Simulation summary

Formula, Symmetry, Case, Method, Remark, Result
Cd3MgS2Se2, "Cmmm, #65", -0.5% uniaxial strain along [010], PBEsol, -, volume 20.5 Å³ per atom
AlGaN2, "P-3m1, #164", -, PET-OMAD-S+D3(BJ) (machine-learned potential), -, formation energy -0.89 eV per atom
CeCu2Sn2, "I4/mmm, #139", -, PET-OMat-S (machine-learned potential), without LO-TO splitting, highest zone-center phonon 198 cm⁻¹
MnFe8Pt3Pd4, "P4mm, #99", on the lattice of MnFe8Co3Pd4, r2SCAN, -, magnetic moment 1.93 μB per atom
Mo2RhNi, P4/mmm, -, OFR2, -, volume 13.6 Å³ per atom
C2H18CdN2O12S2, "P-1, #2", -, rVV10, -, electron effective mass 0.81 electron masses
DyNi2Pb, "Fm-3m, #225", -, PBEsol, -, computed band gap 0.00 eV
Ba2Cu4Sn3Bi, P-4m2, -1% biaxial strain in the (100) plane, PBEsol, doubtful, density of states within about 0.2 eV of the Fermi level 0.538 states/eV per atom
W3Ta2MoAl2, "Pm, #6", -, LDA, -, computed band gap 0.00 eV
Mg2Hg3Se5, "I-4m2, #119", -, PBEsol, -, formation energy -0.59 eV per atom
Y2CI2, "P-3m1, #164", -, HSE06+D3(BJ), -, computed smallest direct gap 1.566 eV
POFCl2, P21/c, -, rev-vdW-DF2, -, volume 21.0 Å³ per atom
Rh3Ga, "Fm-3m, #225", -, OFR2, -, volume 13.9 Å³ per atom
C34H30N4S2, "P-1, #2", -, rVV10, doubtful: the cell isn't fully relaxed, computed smallest direct gap 0.665 eV
FeCoNi2B4, "Pm, #6", -, LDA, -, density of states within about 0.2 eV of the Fermi level 0.426 states/eV per atom
PtTaBr6, C2/m, -, r2SCAN+rVV10, -, density of states within about 0.2 eV of the Fermi level 0.407 states/eV per atom
ScPt2Ag, P4/mmm, -, r2SCAN, -, lattice constant a 4.118 Å; lattice constant c 3.859 Å; density 13.78 g/cm³; mean distance to the nearest neighbour 2.822 Å
Co10CuPd, "Cm, #8", -, LDA, -, density of states within about 0.4 eV of the Fermi level 1.066 states/eV per atom; spin polarisation near the Fermi level -39.99 %; largest spin moment on one atom 1.608 μB
NaLiV2Se3S, "C2/m, #12", -, GW (G₀W₀@HSE06), -, computed smallest direct gap 1.163 eV
Ge5Si4C, "Imm2, #44", -, PBEsol, -, density of states within about 0.2 eV of the Fermi level 0.127 states/eV per atom
C7H8S, "P21, #4", at 6 GPa, optB86b-vdW, -, computed smallest direct gap 3.191 eV
Mg2Ta2O7, "C2/m, #12", -1% uniaxial strain along [100], PBEsol, -, volume 13.5 Å³ per atom
Ru2PtNiN, P4/mmm, at 10 GPa, PBEsol, -, elastic constant C33 476.5 GPa; elastic constant C44 110.7 GPa; Poisson's ratio (Hill average) 0.336; longitudinal speed of sound in a polycrystal 6.168 km/s; transverse speed of sound in a polycrystal 3.066 km/s; elastic Debye temperature 452.8 K
HgZn3S4, "P3m1, #156", -1% biaxial strain in the (0001) plane, PBEsol, -, "hole mass (harmonic mean over directions) 0.400 m_e; energy relative to the unstrained cell 1.661 meV/atom; mean in-plane stress, positive in tension -1.302 GPa"
La4CoBi2, "P21/m, #11", -, SevenNet-l3i5 (machine-learned potential), doubtful: it relaxed to a cell whose proportions differ from the given one's by over 8%, formation energy -0.65 eV per atom
SrYGa8, "C2/m, #12", -, MACE-MPA-0 (machine-learned potential), doubtful: it relaxed to a cell whose proportions differ from the given one's by over 8%, volume 20.4 Å³ per atom
V3HfSSe7, "Cm, #8", -, HISS, -, largest spin moment on one atom 1.773 μB
TaPd2Au, "I4/mmm, #139", -, HSE06, -, bulk modulus 222 GPa
C4Cl3CoO4Ge, R3, at 2 GPa, r2SCAN+rVV10, -, electron effective mass 1.84 electron masses
Mn3Fe3Pt2Ni2, P4mm, at 3 GPa, PBEsol, -, density of states within about 0.2 eV of the Fermi level 0.824 states/eV per atom; spin polarisation near the Fermi level -5.11 %; largest spin moment on one atom 3.472 μB
CdI2-type HfTe2, -, -1.2% biaxial strain in the (0001) plane, r2SCAN, -, density of states within about 0.2 eV of the Fermi level 0.202 states/eV per atom; mean Fermi velocity 4.226 10⁵ m/s
α-MoB2, "P6/mmm, #191", -1% uniaxial strain along [1-100], HISS, -, "density of states within about 0.2 eV of the Fermi level 0.392 states/eV per atom; mean Fermi velocity 7.977 10⁵ m/s; energy relative to the unstrained cell 1.520 meV/atom; uniaxial stress, positive in tension -5.546 GPa"